First-principles data

MACE-MPA-0 (machine-learned potential) run on Hf3Ta3NbC7 (space group P1), neutral Hf vacancy (site 3 of 3), 28-atom cell, from the pure elements finished: formation energy = 6.16 eV
DFT-r2SCAN run on tetragonal Ti5Ba2O9 (space group P4/mmm), H_i⁰ defect, supercell of 32 atoms finished: density of states within about 0.4 eV of the Fermi level = 0.312 states/eV per atom
DFT-r2SCAN run on trigonal VB2 (space group P-3m1) finished: density of states within about 0.4 eV of the Fermi level = 0.374 states/eV per atom
optPBE-vdW run on tetragonal Rh4YSi2 (space group P4_2/mnm), Ga_Si defect, substitution level 1/8 (remark: doubtful: it includes the strain energy of another functional's geometry) finished: substitution energy = 0.82 eV
HSE12 run on orthorhombic CsCNSe (space group Pnma), (010) surface plane, slab thickness = 9.5 Å (remark: doubtful: it includes the strain energy of another functional's geometry) finished: surface energy = 0.08 J/m²
DFT-r2SCAN run on Hg2CuTi-type CoMn2Ge, In_Ge defect, substitution level 1/8 (remark: doubtful: the run may have ended in a false, metastable or unconverged electronic or spin state) finished: density of states within about 0.4 eV of the Fermi level = 0.457 states/eV per atom, spin polarisation near the Fermi level = -18.95 %, net spin moment of the cell = 70.96 μB, largest spin moment on one atom = 3.834 μB
DFT-PBEsol run on tetragonal RuSr2LiO6 (space group I4/m), (100) surface plane, slab thickness = 5.4 Å finished: largest spin moment on one atom = 0.650 μB
PET-OMat-S (machine-learned potential) run on Sc2ZnAl2 (space group P4/mbm) finished: volume = 19.3 Å³ per atom
DFT-HSE06 run on tetragonal GaAg2BaGe (space group P4/nmm) finished: theoretical band gap = 0.00 eV
DFT-HSE06 run on HfNb3C4 (space group Cmmm) finished: density of states within about 0.4 eV of the Fermi level = 0.273 states/eV per atom
r²SCAN-L run on blue gold (In2Au), Hg_Au defect, substitution level 1/8 (remark: doubtful: it includes the strain energy of another functional's geometry) finished: substitution energy = 0.91 eV
DFT-HSE06 run on triclinic Ag2RhSr5 (space group P-1) finished: density of states within about 0.4 eV of the Fermi level = 0.531 states/eV per atom